First-principles data

Task: estimate the DFT-PBEsol result for Al₂PSb in P3m1, No. 156.
Answer: theoretical band gap 0.3 eV

Q: What does DFT-PBEsol give for Al₂LaZn₃ in P6/mmm, No. 191?
A: The bulk resistivity × MFP, basal plane is 12.41 10⁻¹⁶ Ω m², the ρλ figure of merit for c-axis transport is 12.80 10⁻¹⁶ Ω m², the ν (Hill average) is 0.245, the longitudinal sound velocity vl (polycrystalline) is 4.867 km/s, the aggregate shear-wave velocity VS is 2.828 km/s and the Debye temperature from elastic constants is 355.2 K.

Task: estimate the r²SCAN+D3(BJ)-ATM result for Mg2CdZnSe4 in P-42m (on the lattice of Mg2CdZnS4) (remark: without LO-TO splitting).
Answer: top zone-centre optical mode 375 cm⁻¹

Task: estimate the r²SCAN+D3(BJ) result for Ga2Sb2Te5Se in Cm (on the lattice of Ga2Al2Te5Se) (remark: without LO-TO splitting).
Answer: top zone-centre optical mode 265 cm⁻¹